First-principles data

When an ordered monolayer of the carboxylic acid C11H5F17O2 (R-COOH → RCOO* + ½ H2, R = 1H,1H,2H,2H-perfluorodecyl) on bare Pd(111) is calculated with rev-vdW-DF2 (remark: not checked against measurements; r2SCAN+rVV10's magnetism here may be an artefact; a small difference, which magnifies errors), the reaction energy ΔEr per molecule inserted into the monolayer (from 3.05 to 3.81 molecules/nm², negative if downhill) is -0.5 eV.
When an ordered monolayer of the phosphonic acid C7H9O3P (R-PO(OH)2 → RPO3H* + ½ H2, R = benzyl) on bare Ta(110) is calculated with rev-vdW-DF2 (remark: not checked against measurements; a small difference, which magnifies errors), the reaction energy ΔEr per molecule inserted into the monolayer (from 3.72 to 4.35 molecules/nm², negative if downhill) is -2.7 eV and the reaction energy ΔEr per molecule inserted into the monolayer (from 4.35 to 5.21 molecules/nm², negative if downhill) is -0.1 eV.
When an ordered monolayer of the carboxylic acid C11H5F17O2 (R-COOH → RCOO* + ½ H2, R = 1H,1H,2H,2H-perfluorodecyl) on clean Pt(111) is calculated with optB88-vdW on rev-vdW-DF2 geometries (remark: not checked against measurements; a small difference, which magnifies errors), the reaction energy ΔEr per molecule inserted into the monolayer (from 2.50 to 3.00 molecules/nm², negative if downhill) is -2.1 eV and the reaction energy ΔEr per molecule inserted into the monolayer (from 3.00 to 3.75 molecules/nm², negative if downhill) is -1.3 eV.
When an ordered monolayer of the carboxylic acid C13H10O2 (R-COOH → RCOO* + ½ H2, R = biphenyl-4-yl) on clean Rh(111) is calculated with r2SCAN+rVV10 on rev-vdW-DF2 geometries (remark: not checked against measurements; a small difference, which magnifies errors), the reaction energy ΔEr per molecule inserted into the monolayer (from 3.22 to 4.02 molecules/nm², negative if downhill) is -2.3 eV and the reaction energy ΔEr per molecule inserted into the monolayer (from 4.02 to 4.60 molecules/nm², negative if downhill) is -1.8 eV.
We ran BEEF-vdW on rev-vdW-DF2 geometries on an ordered monolayer of the alcohol C8H18O (R-OH → RO* + H*, R = octyl, H* on a surface anion) on bare m-ZrO₂(1̄11) surface (remark: not checked against measurements; a small difference, which magnifies errors; at one density or more, protons moved, so the layer isn't quite the equation's product) and found that its reaction energy ΔEr per molecule inserted into the monolayer (from 2.25 to 4.51 molecules/nm², negative if downhill) is -1.2 eV.
We ran rev-vdW-DF2 on an ordered monolayer of the thiol C11H24OS (R-SH → RS* + ½ H2, R = 11-hydroxyundecyl) on clean Al(111) (remark: not checked against measurements; a thicker slab binds a little more weakly; a small difference, which magnifies errors) and found that its reaction energy ΔEr per molecule inserted into the monolayer (from 3.63 to 4.15 molecules/nm², negative if downhill) is -2.0 eV and its reaction energy ΔEr per molecule inserted into the monolayer (from 4.15 to 4.84 molecules/nm², negative if downhill) is -1.7 eV.
When an ordered monolayer of the thiol C6HF5S (R-SH → RS* + H*, R = pentafluorophenyl, H* on a surface anion) on clean wurtzite ZnO(101̄0) is calculated with r2SCAN+rVV10 on rev-vdW-DF2 geometries (remark: not checked against measurements; a small difference, which magnifies errors), the reaction energy ΔEr per molecule inserted into the monolayer (from 2.39 to 2.98 molecules/nm², negative if downhill) is -2.6 eV and the reaction energy ΔEr per molecule inserted into the monolayer (from 2.98 to 3.98 molecules/nm², negative if downhill) is -2.1 eV.
When an ordered monolayer of the amine C10H6F17N (R-NH2 → RNH2*, R = 1H,1H,2H,2H-perfluorodecyl) on clean Ir(111) is calculated with BEEF-vdW on rev-vdW-DF2 geometries (remark: not checked against measurements; a thicker slab probably binds a little more strongly; a small difference, which magnifies errors), the reaction energy ΔEr per molecule inserted into the monolayer (from 2.24 to 2.62 molecules/nm², negative if downhill) is -1.6 eV and the reaction energy ΔEr per molecule inserted into the monolayer (from 2.62 to 3.14 molecules/nm², negative if downhill) is -1.5 eV.
We ran optB88-vdW on rev-vdW-DF2 geometries on an ordered monolayer of the thiol C12H26S (R-SH → RS* + H*, R = dodecyl, H* on a surface anion) on uncoated beta-Ga₂O₃(010) (remark: not checked against measurements; the uncoated surface has a lower, rebuilt form; a small difference, which magnifies errors) and found that its reaction energy ΔEr per molecule inserted into the monolayer (from 1.46 to 2.91 molecules/nm², negative if downhill) is -3.1 eV.
We ran optB88-vdW on rev-vdW-DF2 geometries on an ordered monolayer of the carboxylic acid C12H22O2 (R-COOH → RCOO* + ½ H2, R = undec-10-enyl) on clean Au(111) (remark: not checked against measurements; without the herringbone reconstruction; a small difference, which magnifies errors) and found that its reaction energy ΔEr per molecule inserted into the monolayer (from 3.92 to 4.58 molecules/nm², negative if downhill) is -1.1 eV and its reaction energy ΔEr per molecule inserted into the monolayer (from 4.58 to 5.49 molecules/nm², negative if downhill) is -1.6 eV.
We ran optB88-vdW on rev-vdW-DF2 geometries on an ordered monolayer of the amine C10H6F17N (R-NH2 → RNH2*, R = 1H,1H,2H,2H-perfluorodecyl) on bare tetragonal SrTiO3(001), TiO2-ended (remark: not checked against measurements; a small difference, which magnifies errors) and found that its reaction energy ΔEr per molecule inserted into the monolayer (from 1.65 to 2.20 molecules/nm², negative if downhill) is -2.1 eV and its reaction energy ΔEr per molecule inserted into the monolayer (from 2.20 to 3.30 molecules/nm², negative if downhill) is -2.2 eV.
When an ordered monolayer of the carboxylic acid C7HF5O2 (R-COOH → RCOO* + ½ H2, R = pentafluorophenyl) on bare TiN(100) is calculated with rev-vdW-DF2 (remark: not checked against measurements; a small difference, which magnifies errors), the reaction energy ΔEr per molecule inserted into the monolayer (from 2.80 to 3.20 molecules/nm², negative if downhill) is -3.0 eV and the reaction energy ΔEr per molecule inserted into the monolayer (from 3.20 to 3.74 molecules/nm², negative if downhill) is -3.3 eV.